DFT results

- orthorhombic disilicon dinitride oxide [Cmc21], aluminum interstitial, chemical potentials referenced to the elemental phases: hybrid DFT (HSE06) (remark: a lower state may be missing; the guest may have taken a host atom's site; not checked against measurements) charge-state 0 formation energy (EF at the VB maximum) 4.64 eV, charge-state -1 formation energy (EF at the VB maximum) 9.12 eV
- gallium nitride, arsenic at the nitrogen position, at the chemical-potential limit giving the lowest formation energy, Δμ(As) = -0.9 eV, Δμ(N) = -1.3 eV (elemental references): r²SCAN with HSE06 band edges (remark: not converged with the cell's size; not checked against measurements) charge-state +2 formation energy (EF at the VB maximum) 2.35 eV, charge-state +1 formation energy (EF at the VB maximum) 2.44 eV, charge-state 0 formation energy (EF at the VB maximum) 3.24 eV, midgap formation energy 3.24 eV
- rhombohedral PZT 50/50 [R3m], molybdenum interstitial, growth conditions chosen to minimise the dopant's formation energy, Mo chemical potential -1.9 eV referenced to the element: r²SCAN with HSE06 band edges (remark: a lower state may be missing; not checked against measurements) charge-state +5 formation energy (EF at the VB maximum) -5.72 eV, charge-state +4 formation energy (EF at the VB maximum) -3.98 eV, charge-state +3 formation energy (EF at the VB maximum) -2.02 eV, charge-state +2 formation energy (EF at the VB maximum) 0.39 eV, charge-state +1 formation energy (EF at the VB maximum) 3.07 eV, charge-state 0 formation energy (EF at the VB maximum) 6.13 eV
- β-gallium oxide, gold at the gallium position, at the 4i position with 6 O nearest neighbours, average bond length 2.00 Å, with elemental reservoirs: hybrid DFT (HSE06) (remark: not checked against measurements) charge-state -2 formation energy (EF at the VB maximum) 13.72 eV
- HfZrO4 [P21], C on Hf's site, an ordered alloy, in the growth that favours it most, with chemical potentials relative to the elements of -1.89 eV for C and -9.21 eV for Hf: r²SCAN with HSE06 band edges + a polaron self-interaction correction (remark: not checked against measurements) charge-state +1 formation energy (EF at the VB maximum) 1.04 eV
- YAG (YAG), magnesium interstitial, growth conditions chosen to minimise the dopant's formation energy, Mg chemical potential -0.41 eV referenced to the element: r²SCAN with HSE06 band edges (remark: a lower state may be missing; not checked against measurements) charge-state +2 formation energy (EF at the VB maximum) -5.13 eV, midgap formation energy 1.13 eV
- rutile tin dioxide [P42/mnm], titanium interstitial, growth conditions chosen to minimise the dopant's formation energy, Ti chemical potential -4.39 eV referenced to the element: r²SCAN with HSE06 band edges (remark: a lower state may be missing; an unsure finite-size correction; not checked against measurements) charge-state +4 formation energy (EF at the VB maximum) -6.04 eV, charge-state +3 formation energy (EF at the VB maximum) -3.93 eV, midgap formation energy -0.34 eV
- alpha-germanium selenide [Pnma], titanium at the germanium position, at the chemical-potential limit giving the lowest formation energy, Δμ(Ti) = -3.03 eV, Δμ(Ge) = 0 eV (elemental references): r²SCAN+rVV10 with HSE06 band edges (remark: the defect may not keep this charge in a larger cell; not checked against measurements) charge-state -3 formation energy (EF at the VB maximum) 6.34 eV